First-principles data

low-density amorphous structure of InGaZnO4 at 4.75 grams per cubic centimetre, O atom (bonded to 3 In and 1 Ga at 2.03 to 2.31 Å), melt-quench model no. 7, without defects by DFT-r2SCAN (remark: such values missed their lab check; a learned potential made the glass) -> quadrupole coupling C_Q of ¹⁷O -3.37 MHz, field-gradient asymmetry η 0.47